Calculated properties

We ran r2SCAN+rVV10 with HSE06 band edges on R-3m BaNiF6(11-20) on P-3m1 CaZn2P2(0001) and found that its valence offset (film less substrate) is -3.53 eV and its conduction offset (film less substrate) is -1.04 eV.
We ran r2SCAN+rVV10 with HSE06 band edges on R3m GeTe(11-20) on P42/nmc HfO2(001) and found that its valence offset (film less substrate) is 4.27 eV and its conduction offset (film less substrate) is -1.33 eV.
When the SrZnF4 (001) (I41/a)/PbSb2O6 (10-12) (P-31m) interface is calculated with r2SCAN+rVV10 with HSE06 band edges, the valence offset (film less substrate) is -3.54 eV and the conduction offset (film less substrate) is 0.898 eV.
When the ThSe2 (001) (Pnma)/AgCuS (001) (Cmcm) interface is calculated with r2SCAN+rVV10 with HSE06 band edges, the valence offset (film less substrate) is -0.321 eV and the conduction offset (film less substrate) is -0.400 eV.
We ran r2SCAN+rVV10 with HSE06 band edges on the Cu2SiS3 (010) (Cc)/Bi2Te3 (0001) (R-3m) interface and found that its valence offset (film less substrate) is -0.181 eV and its conduction offset (film less substrate) is 2.06 eV.
When the TiCoSb (100) (F-43m)/GaAs (100) (F-43m) interface, lattice match 2 is calculated with r2SCAN+rVV10 with HSE06 band edges, the valence offset (film less substrate) is -0.269 eV and the conduction offset (film less substrate) is -0.175 eV.
We ran r2SCAN+rVV10 with HSE06 band edges on the Cu3TaTe4 (100) (P-43m)/Ga2O3 (100) (C2/m) interface and found that its valence offset (film less substrate) is 3.15 eV and its conduction offset (film less substrate) is 0.614 eV.
When the GaGeTe (0001) (R-3m)/K2Se (111) (Fm-3m) interface is calculated with r2SCAN+rVV10 with HSE06 band edges, the valence offset (film less substrate) is -0.168 eV and the conduction offset (film less substrate) is -2.32 eV.
When the SrMg2As2 (0001) (P-3m1)/Ge (111) (Fd-3m) interface is calculated with r2SCAN+rVV10 with HSE06 band edges, the valence offset (film less substrate) is -0.939 eV and the conduction offset (film less substrate) is 0.249 eV.
When the SrO (100) (Fm-3m)/ZrO2 (100) (Pca21) interface is calculated with r2SCAN+rVV10 with HSE06 band edges, the valence offset (film less substrate) is 0.854 eV and the conduction offset (film less substrate) is 0.128 eV.
We ran r2SCAN+rVV10 with HSE06 band edges on the RuTe2 (100) (Pa-3)/TiO2 (100) (P42/mnm) interface, lattice match 2 and found that its valence offset (film less substrate) is 2.14 eV and its conduction offset (film less substrate) is -0.533 eV.
We ran r2SCAN+rVV10 with HSE06 band edges on the Rb2O (111) (Fm-3m)/SiO2 (101) (P41212) interface and found that its valence offset (film less substrate) is 2.95 eV and its conduction offset (film less substrate) is -1.86 eV.
When the CaMg2As2 (10-11) (P-3m1)/SnS (100) (Pnma) interface is calculated with r2SCAN+rVV10 with HSE06 band edges, the valence offset (film less substrate) is 0.292 eV and the conduction offset (film less substrate) is 0.905 eV.
We ran r2SCAN+rVV10 with HSE06 band edges on the Ca3WO6 (001) (P21/c)/CaZrO3 (010) (Pnma) interface and found that its valence offset (film less substrate) is -0.128 eV and its conduction offset (film less substrate) is -1.14 eV.
When the ZnS (110) (F-43m)/LaFeO3 (100) (Pnma) interface is calculated with r2SCAN+rVV10 with HSE06 band edges, the valence offset (film less substrate) is 1.12 eV and the conduction offset (film less substrate) is 0.864 eV.
We ran r2SCAN+rVV10 with HSE06 band edges on the HfO2 (100) (P42/nmc)/SrF2 (111) (Fm-3m) interface, lattice match 2 and found that its valence offset (film less substrate) is 2.78 eV and its conduction offset (film less substrate) is 0.0135 eV.
We ran r2SCAN+rVV10 with HSE06 band edges on the Ba3Nb2O8 (01-12) (R-3m)/CaMoO4 (101) (I41/a) interface and found that its valence offset (film less substrate) is -0.0905 eV and its conduction offset (film less substrate) is 1.28 eV.
When the TaRuSb (110) (F-43m)/KMnF3 (110) (Pm-3m) interface, lattice match 2 is calculated with r2SCAN+rVV10 with HSE06 band edges, the valence offset (film less substrate) is 2.55 eV and the conduction offset (film less substrate) is -1.28 eV.
We ran r2SCAN+rVV10 with HSE06 band edges on P42/nmc ZrO2(100) on P42/mnm TiO2(110) and found that its valence offset (film less substrate) is -0.568 eV and its conduction offset (film less substrate) is 1.75 eV.
We ran r2SCAN+rVV10 with HSE06 band edges on the SrP (10-10) (P-62m)/Ca4P2O (110) (I4/mmm) interface and found that its valence offset (film less substrate) is 0.371 eV and its conduction offset (film less substrate) is -0.528 eV.
We ran r2SCAN+rVV10 with HSE06 band edges on the PbSe (100) (Fm-3m)/HfO2 (111) (Fm-3m) interface and found that its valence offset (film less substrate) is 2.78 eV and its conduction offset (film less substrate) is -2.34 eV.
When the Ba2ZrO4 (001) (I4/mmm)/NbRuSb (110) (F-43m) interface is calculated with r2SCAN+rVV10 with HSE06 band edges, the valence offset (film less substrate) is -3.87 eV and the conduction offset (film less substrate) is -0.255 eV.
When the Zn2PN3 (100) (Cmc21)/CdCN2 (01-12) (R-3m) interface is calculated with r2SCAN+rVV10 with HSE06 band edges, the valence offset (film less substrate) is 0.545 eV and the conduction offset (film less substrate) is 1.16 eV.
When Fm-3m KBr(100) on Pmc21 AlGaN2(010) [wurtzite (10-10)] is calculated with r2SCAN+rVV10 with HSE06 band edges, the valence offset (film less substrate) is -1.29 eV and the conduction offset (film less substrate) is -0.165 eV.
We ran r2SCAN+rVV10 with HSE06 band edges on P-3m1 SnSe2(0001) on Fddd Ag2SeO4(001) and found that its valence offset (film less substrate) is -0.0280 eV and its conduction offset (film less substrate) is -0.794 eV.
When the SrSi6N8 (010) (Imm2)/MoTe2 (0001) (P63/mmc) interface is calculated with r2SCAN+rVV10 with HSE06 band edges, the valence offset (film less substrate) is -1.42 eV and the conduction offset (film less substrate) is 1.81 eV.
When the Na2O (111) (Fm-3m)/InSe (0001) (P-6m2) interface is calculated with r2SCAN+rVV10 with HSE06 band edges, the valence offset (film less substrate) is 0.266 eV and the conduction offset (film less substrate) is 2.76 eV.
We ran r2SCAN+rVV10 with HSE06 band edges on the YAlO3 (001) (Pnma)/BaI2 (100) (Pnma) interface, lattice match 3 and found that its valence offset (film less substrate) is -1.17 eV and its conduction offset (film less substrate) is 2.29 eV.
When the ThS2 (001) (Pnma)/YOF (0001) (R-3m) interface is calculated with r2SCAN+rVV10 with HSE06 band edges, the valence offset (film less substrate) is 3.08 eV and the conduction offset (film less substrate) is -1.93 eV.
We ran r2SCAN+rVV10 with HSE06 band edges on the ZnGa2Te4 (001) (I-4)/Cu2CdSiTe4 (001) (I-42m) interface, lattice match 2 and found that its valence offset (film less substrate) is 0.0799 eV and its conduction offset (film less substrate) is 0.479 eV.
When the TeO2 (110) (P41212)/Ag3AsS4 (010) (Pmn21) interface is calculated with r2SCAN+rVV10 with HSE06 band edges, the valence offset (film less substrate) is -0.906 eV and the conduction offset (film less substrate) is 1.63 eV.
When the AgLaOS (001) (P4/nmm)/PbTiO3 (100) (P4mm) interface is calculated with r2SCAN+rVV10 with HSE06 band edges, the valence offset (film less substrate) is 0.0550 eV and the conduction offset (film less substrate) is -0.409 eV.